Calculated properties

Task: estimate the GGA-PBEsol result for orthorhombic Pt3ZnPb2 (Cmcm, orthorhombic).
Answer: heat of formation -0.24 eV/atom

Q: What does r²SCAN give for Sc2NS (P63/mmc)?
A: The heat of formation is -2.15 eV/atom.

Task: estimate the HSE result for In2CrAlO6 (R3).
Answer: heat of formation -2.14 eV/atom

Task: estimate the r²SCAN result for monoclinic Ba2PdGa2 (C2/m, monoclinic) (remark: doubtful: it includes the strain energy of another functional's geometry).
Answer: heat of formation -0.53 eV/atom

Task: estimate the rVV10 result for an atomically thin sheet of tetragonal Ni5SnSe2 (I4/mmm, tetragonal) (1-layer).
Answer: heat of formation -0.17 eV/atom

Task: estimate the HSE result for orthorhombic Zr3ZnO (Cmcm, orthorhombic) (remark: doubtful: it includes the strain energy of another functional's geometry).
Answer: heat of formation -1.27 eV/atom

Task: estimate the PET-OMat-S (machine-learned potential) result for HfV2Ta6C6 (Immm).
Answer: heat of formation -0.58 eV/atom

Q: What does r²SCAN give for stannite CuZn2InS4?
A: The heat of formation is -0.82 eV/atom.

Task: estimate the HSE06+D3(BJ) result for Ta2Te2Se (C2/m) (remark: doubtful: it includes the strain energy of another functional's geometry).
Answer: heat of formation -0.57 eV/atom

Task: estimate the PET-OMAD-S (machine-learned potential) result for an atomically thin sheet of orthorhombic TaMoSe4 (Pmma, orthorhombic) (1-layer) (remark: doubtful: it includes the strain energy of another functional's geometry).
Answer: heat of formation -0.77 eV/atom

Q: What does rVV10 give for CoTeMoO6 (P21212) (remark: not the ground state)?
A: The heat of formation is -1.52 eV/atom.

Task: estimate the MS1 result for tetragonal Ag2Fe2Rh8AlGa3 (I4/mmm, tetragonal) (remark: doubtful: it includes the strain energy of another functional's geometry).
Answer: heat of formation -0.43 eV/atom

Task: estimate the r²SCAN result for a sheet of HfTa2Te6 (C2/m) (1 layer) (remark: doubtful: it includes the strain energy of another functional's geometry).
Answer: heat of formation -0.55 eV/atom

Q: What does r²SCAN give for Cs2LaAgI6 (P-3m1) (remark: doubtful: it includes the strain energy of another functional's geometry)?
A: The heat of formation is -1.64 eV/atom.

Task: estimate the rSCAN result for Mg9Si5 (P63/m) (remark: doubtful: it includes the strain energy of another functional's geometry).
Answer: heat of formation -0.15 eV/atom

Q: What does DFT-LDA give for cubic Rh3Ga (Pm-3m, cubic)?
A: The heat of formation is -0.25 eV/atom.